{"compound": "cubic perovskite SrPdH3", "method": "r2SCAN meta-GGA", "volume [Å³/atom]": 11.2}
{"compound": "Tl4TeBr2", "space_group": "I-42d", "method": "r2SCAN+rVV10", "electron effective mass [m_e]": 0.28}
{"compound": "Y2Pt3Al4Si", "space_group": "P-4m2", "method": "r2SCAN meta-GGA", "interband ε2 (3 eV)": 10, "interband ε2 (5 eV)": 8.5}
{"compound": "AgAu12Al6", "space_group": "R-3", "method": "r2SCAN meta-GGA", "unscreened plasma energy of free electrons [eV]": 4.72, "least unscreened plasma energy over polarisations [eV]": 4.64, "plasmonic quality −ε1/ε2 at 633 nm": 0.83, "sunlight absorbed by an opaque piece [%]": 26, "daylight through a 10 nm film [%]": 24, "width of hyperbolic range [eV]": 0.00}
{"compound": "La3IrGa", "space_group": "C2/m", "system": "193Ir Mössbauer spectrum", "method": "r2SCAN meta-GGA", "isomer shift against Ir metal (Ir) [mm/s]": 2.95}
{"compound": "USn2Se4", "space_group": "Pbam", "method": "r2SCAN+rVV10 shifted to the HSE06 gap", "calculated onset above band gap [eV]": 0.20, "onset of direct absorption at 10 per μm [eV]": 2.57, "direct absorption at 589 nm [per μm]": 2.9, "efficiency of an ideal solar cell 0.5 μm thick by direct absorption [%]": 23.7}
{"compound": "Sc2NiGa3", "space_group": "Cm", "method": "r2SCAN meta-GGA", "absorption of a small sphere in water (400 to 700 nm) [μm²/μm³]": 14, "absorption of a small sphere in water (700 to 1350 nm) [μm²/μm³]": 5.7}
{"compound": "Tl4BiCl7", "space_group": "C2/m", "method": "r2SCAN+rVV10", "field gradient Vzz (Bi) [×10²¹ V/m²]": 24.4, "field gradient's asymmetry (Bi)": 0.56, "quadrupole coupling size (Bi) [MHz]": 249, "highest NQR line (Bi) [MHz]": 40.4}
{"compound": "ZrRh5In4", "space_group": "P4/mmm", "method": "r2SCAN meta-GGA", "colour CIELAB (L*)": 73, "colour CIELAB (a*)": 0.00, "colour CIELAB (b*)": 4, "colour CIELAB (C*)": 4}
{"compound": "MgPd6As2", "space_group": "C2/m", "method": "r2SCAN meta-GGA", "volume [Å³/atom]": 15.4}
{"compound": "UTeBr3", "space_group": "P2/c", "method": "r2SCAN+rVV10", "other spins edge below the valence band top [eV]": 0.18, "other spins edge above the conduction band bottom [eV]": 1.14}
{"compound": "Ba12Au6In", "space_group": "Im-3", "method": "r2SCAN meta-GGA", "remark": "metallic, and in good metals electrons carry most of the heat", "bulk over shear modulus": 2.10, "longitudinal sound speed [km/s]": 2.05, "transverse sound speed [km/s]": 1.10, "mean sound speed [km/s]": 1.23, "Debye temperature [K]": 106, "minimum lattice thermal conductivity [W/(m K)]": 0.20}
{"compound": "RuIrPdPt", "space_group": "P4mm", "method": "r2SCAN meta-GGA", "nearest neighbours (Ru–Ir) [Å]": 2.61, "nearest neighbours (Pd–Pd) [Å]": 2.72, "nearest neighbours (Pt–Pt) [Å]": 2.72}
{"compound": "Sr2InSn", "space_group": "P4/mmm", "method": "r2SCAN meta-GGA", "plasma frequency [eV]": 4.91, "rms Fermi velocity [×10⁵ m/s]": 8.30, "resistivity times mean free path [×10⁻¹⁶ Ω m²]": 17.7, "lowest plasma frequency [eV]": 4.58, "highest plasma frequency [eV]": 5.53, "resistivity times mean free path along best axis [×10⁻¹⁶ Ω m²]": 14.6}
{"compound": "CsNaLiAs", "space_group": "P21/m", "method": "r2SCAN+rVV10", "electron effective mass [m_e]": 0.21}
{"compound": "Ca2PtGe", "space_group": "Amm2", "method": "r2SCAN meta-GGA", "reflectance (450 nm) [%]": 37, "reflectance (550 nm) [%]": 51, "reflectance (633 nm) [%]": 49, "reflectance (650 nm) [%]": 47}
{"compound": "La2Rh3AuAs4", "space_group": "P-4m2", "method": "r2SCAN meta-GGA", "absorption of a small sphere in water (400 to 700 nm) [μm²/μm³]": 16, "absorption of a small sphere in water (700 to 1350 nm) [μm²/μm³]": 7.5}
{"compound": "Nb2VGe6", "space_group": "C222", "method": "r2SCAN meta-GGA", "nearest neighbours (V–Ge) [Å]": 2.61, "nearest neighbours (Ge–Ge) [Å]": 2.62, "nearest neighbours (Nb–Ge) [Å]": 2.67}
{"compound": "CrIrF6", "space_group": "R-3", "method": "r2SCAN+U", "electron effective mass [m_e]": 3.10}
{"compound": "BiCu6O8Br", "space_group": "Fm-3m", "method": "r2SCAN meta-GGA", "magnetic moment [μB/atom]": 0.00}
{"compound": "V4CoIr3", "space_group": "I4/mmm", "system": "Ir-193 Moessbauer spectrometry", "method": "r2SCAN meta-GGA", "mean isomer shift against Ir metal [mm/s]": 1.57}
{"compound": "Ba2InSn3", "space_group": "Cm", "method": "r2SCAN meta-GGA", "bulk modulus [GPa]": 36}
{"compound": "RhPdCu", "space_group": "P4/nmm", "method": "r2SCAN meta-GGA", "mean Bader charge (Rh) [e]": -0.08, "mean Bader charge (Pd) [e]": -0.14, "mean Bader charge (Cu) [e]": 0.22}
{"compound": "SrAg3Si", "space_group": "P4/nmm", "method": "r2SCAN meta-GGA", "plasma frequency [eV]": 4.70, "rms Fermi velocity [×10⁵ m/s]": 6.19, "resistivity times mean free path [×10⁻¹⁶ Ω m²]": 15.1, "lowest plasma frequency [eV]": 4.06, "highest plasma frequency [eV]": 5.77, "resistivity times mean free path along best axis [×10⁻¹⁶ Ω m²]": 10.7}